formula  space group  case  method  theoretical bandgap [eV]  observed
Zn$_{4}$Rh$_{2}$Y  P4$_{2}$/mnm  (100) slab, 11.0 Å thick film  HSE06 hybrid DFT  0.00  -
Zr2HfTaC2N2  C2/m  -  optPBE-vdW  0.00  -
Pt2SSe3  P21/m  sheet, 2 layers  HSE06+D3(BJ)  1.14  -
Sr2Mg6Sn3  P-62m  (10-10) surface, 7.5 Å film  vdW-DF2  0.00  -
GaPt$_{2}$Sc$_{2}$  Immm  -  HISS+SOC  0.00  -
scheelite-type strontium tungstate  -  -  mBEEF  4.89  -
Ir3Sn4  R-3m  (10-11) surface, 3.6 Å film  HISS  0.00  -
ScAgZn2  F-43m  (110) surface, 9.0 Å film  r2SCAN+SOC  0.00  -
Sn$_{2}$Pt$_{3}$Pd$_{5}$Zr$_{8}$Ge$_{2}$Si$_{4}$  Cm  -  HSE06 hybrid DFT  0.92  -
V$_{4}$KCs$_{3}$N$_{8}$  P$\bar{4}$m2  -  HSE06 hybrid DFT  1.26  -
calcium indate (CaIn$_{2}$O$_{4}$)  Cmcm  -  evGW@r2SCAN  3.71  CaIn2O4 (Pnma): band gap = 3.2 eV (powder, approximate, RuO2-loaded photocatalyst)
PtSbSe  Pmn2$_{1}$  (110) slab, 9.6 Å thick film  SCAN+rVV10  0.00  -
TiHfFeLiO$_{6}$  R3  -  TASK  2.55  -
ZnLaSi  P6$_{3}$/mmc  (11$\bar{2}$0) slab, 8.3 Å thick film  HSE12s  0.00  -
CoNiCu3  R3m  (11-20) surface, 6.2 Å film  AM05  0.00  -
Ni$_{4}$Ti  I4/m  (110) slab, 15.9 Å thick film  MS1  0.00  -
SrCaAu2Sn2  P-3m1  -  HSE12s  0.00  -
ZnCuPd$_{3}$  Cmcm  (001) slab, 6.1 Å thick film  HISS  0.00  -
PdZnIn4  P4/mmm  (101) surface, 11.1 Å film  HSE06 hybrid DFT  0.00  -
Zn$_{3}$Au$_{2}$PdZr$_{3}$  P$\bar{6}$2m  (10$\bar{1}$0) slab, 12.9 Å thick film  HISS  0.00  -
Ag$_{4}$HfSc  P4/mmm  (101) slab, 13.0 Å thick film  r2SCAN meta-GGA  0.00  -
MoCs$_{2}$OCl$_{5}$  I4mm  (100) slab, 3.6 Å thick film  HSE12s  3.31  -
Ag$_{2}$Pd  I4/mmm  (001) slab, 11.8 Å thick film  PBEsol+SOC  0.00  -
K2MnI5Cl  I4mm  -  HSE06 hybrid DFT  0.00  -